formula; space group; case; theory; remark; result
HfSiO4; I41/amd; B on Hf's site; HSE06; -; "nearest-neighbour distance d_NN of B (neighbour: O), charge -1 1.37 Å; B displacement from the ideal lattice site, charge state -1 1.41 Å"
hexagonal lanthana; P-3m1, no. 164; B interstitial; HSE06; -; "nearest-neighbour distance d_NN of B (neighbour: O), charge +3 1.38 Å; nearest-neighbour distance d_NN of B (neighbour: O), charge -1 1.36 Å; nearest-neighbour distance d_NN of B (neighbour: O), charge -3 1.42 Å"
rutile titanium dioxide; P4_2/mnm, no. 136; B interstitial; HSE06; this charge state isn't settled; "nearest-neighbour distance d_NN of B (neighbour: O), charge +3 1.48 Å; nearest-neighbour distance d_NN of B (neighbour: O), charge +2 1.48 Å"
Si2ON2; Cmc21; B on Si's site; DD-RSH-CAM; -; "nearest-neighbour distance d_NN of B (neighbour: O), charge +1 1.42 Å; B displacement from the ideal lattice site, charge state +1 0.06 Å; nearest-neighbour distance d_NN of B (neighbour: O), charge 0 1.45 Å; B displacement from the ideal lattice site, charge state 0 0.13 Å; nearest-neighbour distance d_NN of B (neighbour: O), charge -1 1.47 Å; B displacement from the ideal lattice site, charge state -1 0.04 Å"
α-quartz germania; P3_121, no. 152; B interstitial; DD-RSH-CAM; -; "nearest-neighbour distance d_NN of B (neighbour: O), charge +3 1.32 Å; nearest-neighbour distance d_NN of B (neighbour: O), charge +1 1.32 Å; nearest-neighbour distance d_NN of B (neighbour: O), charge -1 1.30 Å"
B-tantala; -; substitutional B on the Ta site; DD-RSH-CAM; this charge state isn't settled; "nearest-neighbour distance d_NN of B (neighbour: O), charge +4 1.46 Å; B displacement from the ideal lattice site, charge state +4 1.66 Å; nearest-neighbour distance d_NN of B (neighbour: O), charge +3 1.35 Å; B displacement from the ideal lattice site, charge state +3 1.46 Å; nearest-neighbour distance d_NN of B (neighbour: O), charge +1 1.42 Å; B displacement from the ideal lattice site, charge state +1 1.03 Å"
ordered Hf0.5Zr0.5O2; P2_1, no. 4; substitutional B on the Zr site, ordered alloy; DD-RSH-CAM; -; "nearest-neighbour distance d_NN of B (neighbour: O), charge +3 1.44 Å; B displacement from the ideal lattice site, charge state +3 0.92 Å; nearest-neighbour distance d_NN of B (neighbour: O), charge 0 1.36 Å; B displacement from the ideal lattice site, charge state 0 1.28 Å; nearest-neighbour distance d_NN of B (neighbour: O), charge -1 1.37 Å; B displacement from the ideal lattice site, charge state -1 1.28 Å"
tetragonal hafnia; -; B interstitial; r2SCAN; this charge state isn't settled; "nearest-neighbour distance d_NN of B (neighbour: O), charge +3 1.48 Å; nearest-neighbour distance d_NN of B (neighbour: O), charge -3 1.46 Å"
polar orthorhombic zirconium dioxide; -; substitutional B on the Zr site; HSE06; -; "nearest-neighbour distance d_NN of B (neighbour: O), charge +3 1.35 Å; B displacement from the ideal lattice site, charge state +3 1.23 Å; nearest-neighbour distance d_NN of B (neighbour: O), charge +2 1.42 Å; B displacement from the ideal lattice site, charge state +2 1.15 Å; nearest-neighbour distance d_NN of B (neighbour: O), charge +1 1.47 Å; B displacement from the ideal lattice site, charge state +1 1.00 Å"